Simulation summary

At the PBEsol level, IrCo4 in #12 (uniaxially strained by -2.4% along [100]) shows a density of states within about 0.2 eV of the Fermi level of 1.524 states/eV per atom, a spin polarisation near the Fermi level of -15.92 %, a largest spin moment on one atom of 1.461 μB and a uniaxial stress, positive in tension of -9.624 GPa.

At the PBEsol level, Ag2In2STe3 in #5 (at 1.5 GPa) shows a computed smallest direct gap of 0.169 eV.

At the LDA level, CuN2 in #166 (in the CuO2 lattice) shows a density of states within about 0.2 eV of the Fermi level of 0.463 states/eV per atom and a mean Fermi velocity of 3.846 10⁵ m/s.

According to HSE06, Hg2WMoN4 in #187 has a computed band gap of 0.00 eV.

At the optB88-vdW level, GeSeTe in #156 shows a volume of 26.0 Å³/atom.

At the PBEsol level, Sr3PbSn2O9 in P-3m1 (on the lattice of Ba3PbSn2O9) shows a computed band gap of 0.00 eV.

According to r2SCAN, YSc2Al2N5 in #12 ((001) biaxial strain, ε = +0.5%) has a lattice constant a of 5.449 Å, a lattice constant b of 15.81 Å, a lattice constant c of 5.407 Å, a density of 4.573 g/cm³, a mean distance to the nearest neighbour of 2.138 Å and a shortest distance from Sc to its first shell of neighbours of 2.181 Å.

According to PBEsol, ScAl4N5 in #44 (remark: doubtful) has a hole mass (harmonic mean over directions) of 1.511 m_e.

According to HSE06+D3, carbon disulphide (CS2) in #167 (at 1 GPa) has a volume of 25.4 Å³/atom.

According to WC, Sr6Al2O in #225 has a volume of 32.0 Å³/atom.

According to r²SCAN+rVV10, V4Mn5O12 in #15 has a volume of 11.0 Å³/atom.

At the LDA level, Fe2Co2Si in #166 shows a volume of 10.3 Å³/atom.